DFT results

r2SCAN run on NiCo₂Zr₂ (No. 71), (001)-plane biaxial strain: +0.8% finished: largest Co–ligand distance in the first coordination shell = 2.804 Å, strain perpendicular to the (001) plane = -0.975 %
r2SCAN run on CoIr₅Ta₂ (No. 38) finished: largest Co–ligand distance in the first coordination shell = 2.806 Å
r2SCAN run on Co₂C (No. 58) finished: largest Co–ligand distance in the first coordination shell = 1.888 Å
PBEsol run on Pd₃Co₃Fe (No. 44), pressurized to 4 GPa finished: largest Co–ligand distance in the first coordination shell = 2.854 Å, dilatation ΔV/V = -1.804 %
r2SCAN run on Al₄CuCo₃ (No. 10), uniaxial strain ε = +2.4% along [001] finished: largest Co–ligand distance in the first coordination shell = 2.938 Å, ⟨ε_⊥⟩ = -0.472 %
PBEsol run on Ni₆CoMn (No. 25), uniaxial strain ε = +0.75% along [001] finished: largest Co–ligand distance in the first coordination shell = 2.477 Å, ⟨ε_⊥⟩ = -0.213 %
r2SCAN run on CoPtNi2Si4 (Pm), -1% uniaxial strain along [100] finished: largest Co–ligand distance in the first coordination shell = 2.792 Å, ⟨ε_⊥⟩ = 0.316 %
PBEsol run on NiCo (No. 51), pressurized to 20 GPa finished: largest Co–ligand distance in the first coordination shell = 2.409 Å, dilatation ΔV/V = -6.946 %
r2SCAN run on Mn2FeCo (Amm2) finished: largest Co–ligand distance in the first coordination shell = 2.508 Å
PBEsol run on Co₅Ti₃ (No. 65), uniaxial strain ε = -0.5% along [001] finished: largest Co–ligand distance in the first coordination shell = 2.801 Å, ⟨ε_⊥⟩ = 0.170 %
r2SCAN run on IrCoRhV (No. 47), (001)-plane biaxial strain: -0.8% finished: largest Co–ligand distance in the first coordination shell = 2.653 Å, strain perpendicular to the (001) plane = 0.656 %
PBEsol run on Pt₃Co₃ReMn₂V₃ (No. 2), (100)-plane biaxial strain: +1.5% (remark: doubtful) finished: largest Co–ligand distance in the first coordination shell = 2.659 Å, strain perpendicular to the (100) plane = -0.891 %
r2SCAN run on Co₂Ti₅ (No. 15), uniaxial strain ε = +2% along [010] finished: largest Co–ligand distance in the first coordination shell = 2.867 Å
r2SCAN run on CoTiSi (No. 62), (001)-plane biaxial strain: -0.8% finished: largest Co–ligand distance in the first coordination shell = 2.334 Å, strain perpendicular to the (001) plane = 0.661 %
PBEsol run on Ta4RuCo7 (P2/m), +2.4% biaxial strain in the (001) plane finished: largest Co–ligand distance in the first coordination shell = 2.918 Å, strain perpendicular to the (001) plane = -2.171 %
PBEsol run on AlCoFe₂Sc₂ (No. 12), (100)-plane biaxial strain: +1% finished: largest Co–ligand distance in the first coordination shell = 2.475 Å, strain perpendicular to the (100) plane = -1.099 %
PBEsol run on Pd₂Co (No. 71), (001)-plane biaxial strain: +0.75% finished: largest Co–ligand distance in the first coordination shell = 2.710 Å, strain perpendicular to the (001) plane = -0.679 %
PBEsol run on Co₅W (No. 65), (001)-plane biaxial strain: +1.2% finished: largest Co–ligand distance in the first coordination shell = 2.548 Å, strain perpendicular to the (001) plane = -1.323 %
r2SCAN run on Cu₈CoTi₇ (No. 25) finished: largest Co–ligand distance in the first coordination shell = 3.098 Å
r2SCAN run on Co₂MoTi₃Si₃ (No. 38) finished: largest Co–ligand distance in the first coordination shell = 2.399 Å
PBEsol run on W5Co (Cmmm), -1.5% uniaxial strain along [100] finished: largest Co–ligand distance in the first coordination shell = 2.670 Å, ⟨ε_⊥⟩ = 0.490 %
r2SCAN run on CoV₅ (No. 65), (001)-plane biaxial strain: -0.75% finished: largest Co–ligand distance in the first coordination shell = 2.559 Å, strain perpendicular to the (001) plane = 1.072 %
r2SCAN run on Ni₂CoMoSi₅ (No. 44), (100)-plane biaxial strain: +1% finished: largest Co–ligand distance in the first coordination shell = 2.406 Å, strain perpendicular to the (100) plane = -0.727 %
PBEsol run on Hf4Ru3Co (Pmmm), -1% biaxial strain in the (001) plane finished: largest Co–ligand distance in the first coordination shell = 2.730 Å, strain perpendicular to the (001) plane = 0.923 %
r2SCAN run on CoTaScSi₂ (No. 12), pressurized to 4 GPa finished: largest Co–ligand distance in the first coordination shell = 2.286 Å, dilatation ΔV/V = -2.130 %
PBEsol run on PtCo₂SiGe (No. 38), pressurized to 6 GPa finished: largest Co–ligand distance in the first coordination shell = 2.783 Å, dilatation ΔV/V = -3.159 %
PBEsol run on NiCo₂Ru (No. 8), (010)-plane biaxial strain: +1.5% finished: largest Co–ligand distance in the first coordination shell = 2.579 Å, strain perpendicular to the (010) plane = -0.871 %
PBEsol run on FeCoPtNi (P2/m), -1% biaxial strain in the (100) plane finished: largest Co–ligand distance in the first coordination shell = 2.607 Å, strain perpendicular to the (100) plane = 0.657 %
PBEsol run on CoRh₃Ru₄ (No. 6), (001)-plane biaxial strain: +0.8% finished: largest Co–ligand distance in the first coordination shell = 2.727 Å, strain perpendicular to the (001) plane = -0.489 %
r2SCAN run on In₂Co (No. 70), pressurized to 5 GPa finished: largest Co–ligand distance in the first coordination shell = 2.710 Å, dilatation ΔV/V = -4.461 %
PBEsol run on Co₇Nb₂ (No. 12), (100)-plane biaxial strain: -1.6% finished: largest Co–ligand distance in the first coordination shell = 2.759 Å, strain perpendicular to the (100) plane = 2.031 %
PBEsol run on Co₃FeSi₂ (No. 12), pressurized to 10 GPa finished: largest Co–ligand distance in the first coordination shell = 3.031 Å, dilatation ΔV/V = -3.951 %